gas-phase reaction Mo(iPr-amd)3 + NH3 → Mo(NH2)(iPr-amd)2 + HiPr-amd, iPr-amd: N,N'-diisopropylacetamidinato by transition-state theory on r2SCAN-D4//PBE0-D3(BJ) (remark: not checked against measurements; the saddle lies below the separated products; a ground state's spin is unsure; the barrier from the reactants' complex may be much higher) => log10 k_eff (s⁻¹) per molecule at 100 Pa co-reactant pressure and 200 °C -0.8, log10 k_eff (s⁻¹) per molecule at 100 Pa co-reactant pressure and 300 °C 0.8, log10 k_eff (s⁻¹) per molecule at 100 Pa co-reactant pressure and 400 °C 1.0
gas-phase reaction In(NMe2)3 + H2O → In(NMe2)2(OH) + HNMe2 by transition-state theory on ωB97M-V//PBE0-D3(BJ) (remark: not checked against measurements; the saddle lies below the separated products; the reactants first form a complex; the barrier from the reactants' complex may be much higher; at the collision or kT/h limit) => log10 k_eff (s⁻¹) per molecule at 100 Pa co-reactant pressure and 200 °C 7.0
the gas-phase reaction InMe3 + HF → InMe2F + CH4 by transition-state theory on ωB97M-V//PBE0-D3(BJ) (remark: not checked against measurements; the barrier from the reactants' complex may be much higher) => log10 k_eff (s⁻¹) per molecule at 100 Pa co-reactant pressure and 200 °C 2.7, log10 k_eff (s⁻¹) per molecule at 100 Pa co-reactant pressure and 300 °C 2.8, log10 k_eff (s⁻¹) per molecule at 100 Pa co-reactant pressure and 400 °C 2.8